First-principles data

We ran r2SCAN on the H_i-O_i defect pair in copper (Fm-3m) (108-site supercell, 5.08 Å apart, sharing no host neighbours, H beside 6 Cu, O beside 6 Cu) and found that its change in relaxation volume upon pair formation is -0.1 Å3, its largest displacement among the host lattice atoms is 0.19 Å, its Bader charge on H is -0.28 e, its shortest hydrogen-copper distance is 1.81 Å, its Bader charge on O is -1.14 e and its shortest oxygen-copper distance is 1.96 Å.